AgCrP2Se6 (C2) was studied in r²SCAN+rVV10, where its net magnetic moment μ equals 0.30 μB/atom.
BaGdZn3GaO7 (P63mc) was studied in DFT (r2SCAN), where its net magnetic moment μ equals 0.54 μB/atom.
Within DFT (r2SCAN), Cu2V2O7 (Fdd2) is found to have a net magnetic moment μ of 0.00 μB/atom.
NaBa3IrO6 (R-3c) was studied in DFT (r2SCAN), where its net magnetic moment μ equals 0.00 μB/atom.